First-principles data

According to r2SCAN meta-GGA, a Bi(Se) center in a sheet of H2S2SeTh2 (on 1 of 4 sublattice sites) has a substitution energy of 4.03 eV.
At the r²SCAN+rVV10 level, a Ni(Pt) center in L12-ordered Fe3Pt (on 1 of 8 sublattice sites) shows a substitution energy of 0.79 eV.
At the PET-MAD-S 1.6 (machine-learned potential) level, Cl substituting for S in 2H-TaS2 [P63/mmc] (1 in 16) (remark: doubtful: it includes the strain energy of another functional's geometry) shows a substitution energy of -0.58 eV.
According to DFT (PBEsol), Mn substituting for Mg in MgAl2O4 [Cmcm] (1 in 6) (remark: doubtful: two programs disagree under PBEsol) has a substitution energy of 3.30 eV.
At the r2SCAN meta-GGA level, a Ga(Ge) center (site 1 of 7) in Ge7Sn5 [P3m1, No. 156] (on 1 of 21 sublattice sites) (remark: doubtful) shows a substitution energy of -0.04 eV.
According to SCAN, a Si(Bi) center in BiTi3 [Pm-3n, No. 223] (on 1 of 8 sublattice sites) (remark: doubtful: it includes the strain energy of another functional's geometry) has a substitution energy of -1.05 eV.
At the WC level, a Sb(Zn) center in Cd2O6WZn [P2_1/c, No. 14] (on 1 of 4 sublattice sites) (remark: doubtful: it includes the strain energy of another functional's geometry) shows a substitution energy of 2.50 eV.
According to r²SCAN+rVV10, a W(V) center in Ge2Pt7V [I4/mmm, No. 139] (on 1 of 5 sublattice sites) (remark: doubtful: it includes the strain energy of another functional's geometry) has a substitution energy of 1.01 eV.
According to r2SCAN meta-GGA, In substituting for Sn in LaIr2SnSb [Cmme] (1 in 6) has a substitution energy of 0.24 eV.
At the r2SCAN meta-GGA level, a Ni(Ga) center in CGaTa2 MAX phase [P6_3/mmc, No. 194] (on 1 of 8 sublattice sites) (remark: doubtful) shows a substitution energy of 0.91 eV.
According to r2SCAN meta-GGA, an In(Cd) center in Bi2Cd [I4_122, No. 98] (on 1 of 8 sublattice sites) has a substitution energy of -0.07 eV.
According to DFT (PBEsol), an O(N) center in N2PtY2 [I4/mmm, No. 139] (on 1 of 10 sublattice sites) has a substitution energy of -2.79 eV.